First-principles data

LiAuSe (Fddd, orthorhombic)
functional: HSE
computed smallest direct gap: 2.61 eV
computed E_g^SOC: 2.22 eV
computed minimum direct band gap with spin-orbit coupling: 2.35 eV

MnPd3Ga (C2/c, monoclinic)
functional: r²SCAN
remark: metallic, and in good metals electrons carry most of the heat
ratio of bulk to shear moduli (K/G): 3.70
longitudinal acoustic velocity: 4.58 km/s
shear sound velocity: 2.04 km/s
Debye sound velocity v_D: 2.30 km/s
Debye temp.: 280 K
κ_ph,min: 0.80 W/(m·K)

Y3Ag4Si4 (Immm, orthorhombic)
functional: r²SCAN
mean Y Bader volume: 16.1 Å^3
mean Ag Bader volume: 21.5 Å^3
mean Si Bader volume: 20.9 Å^3

La2Rh4InGa3 (P-4m2, tetragonal)
functional: r²SCAN
density of states at the Fermi level: 0.42 per eV per atom

Lu5Tl3 (P63/mcm, hexagonal)
functional: r²SCAN
mean Lu Bader volume: 19.9 Å^3
mean Tl Bader volume: 38.4 Å^3

BaLaInO4 (Pca21)
functional: r2SCAN shifted to the HSE06 gap
refractive index along the a axis at 589 nm: 2.05
index of refraction for b-polarized light (589 nm): 2.05
refractive index n in the crystallographic c direction at λ = 589 nm: 2.03

KNa2BN2 (I4/mmm, tetragonal)
functional: HSE
computed VBM–CBM gap: 3.09 eV

TaW5 (C2/m, monoclinic)
functional: r²SCAN
density of states at the Fermi level: 0.34 per eV per atom

Ba2Fe3F10 (P21/c)
functional: r2SCAN+U
net magnetization: 0.00 μ_B/atom

BaRh2SnGe (I4mm)
functional: r²SCAN
imaginary part of the interband dielectric function at 3 eV: 11
imaginary part of the interband dielectric function at 5 eV: 5.6

Ta5CrFe4 (P4/mmm, tetragonal)
functional: r²SCAN
spectral reflectance R(λ) at 450 nm: 56 %
spectral reflectance R(λ) at 550 nm: 56 %
spectral reflectance R(λ) at 633 nm: 55 %
spectral reflectance R(λ) at 650 nm: 55 %

SrSnSb2 (I4/mcm, tetragonal)
functional: r2SCAN+rVV10
average partial charge on strontium by Bader partitioning: 1.39 e
average partial charge on tin by Bader partitioning: 0.31 e
average partial charge on antimony by Bader partitioning: -0.85 e